HgSbF3 (space group R3m); optB86b-vdW; density ρ 5.88 g cm⁻³; formation energy with respect to competing phases 106 meV atom⁻¹